At the r2SCAN+rVV10 level, a free-standing (001) film of 6 cation layers cut from monoclinic (P21/c) ZrO2 (2×1 cell, bare, doped with 1 Ba for Zr and 1 O vacancy per 54 Å² cell, dopants in the second cation layer) (remark: this method missed its lab check; includes a lasting rearrangement of the host; the doped film is only metastable with the dopants in the middle) shows a ΔE_seg(Ba) relative to the central layer, negative favors segregation of -0.759 eV per Ba.